First-principles data

Ca on Ba's site in tetragonal BaTiO3 (space group P4mm) was studied in r2SCAN meta-GGA (remark: the perfect host is probably unstable at 0 K), where its nearest-neighbour Ca–O distance, charge state +2 equals 2.36 Å, its displacement of Ca from the lattice site in charge state +2 equals 0.39 Å, its nearest-neighbour Ca–O distance, charge state 0 equals 2.45 Å and its displacement of Ca from the lattice site in charge state 0 equals 0.39 Å.
Within r2SCAN meta-GGA, Ca on Sc's site in cubic Sc2O3 (space group Ia-3) (on the 8a site with 6 O neighbours at a mean 2.12 Å) is found to have a nearest-neighbour Ca–O distance, charge state 0 of 2.26 Å and a displacement of Ca from the lattice site in charge state 0 of 0.03 Å.
A Ca dopant on an Al site in YAG (yttrium aluminum garnet) (site 16a, first coordination shell 6 × O, average site–O distance 1.92 Å) was studied in HSE06 hybrid DFT, where its nearest-neighbour Ca–O distance, charge state +1 equals 2.19 Å, its displacement of Ca from the lattice site in charge state +1 equals 0.09 Å, its nearest-neighbour Ca–O distance, charge state -1 equals 2.21 Å and its displacement of Ca from the lattice site in charge state -1 equals 0.00 Å.
Within HSE06 hybrid DFT, a Ca dopant on a Mg site in magnesium aluminum oxide spinel (space group Fd-3m, No. 227) (remark: this charge state isn't settled) is found to have a nearest-neighbour Ca–O distance, charge state 0 of 2.09 Å and a displacement of Ca from the lattice site in charge state 0 of 0.01 Å.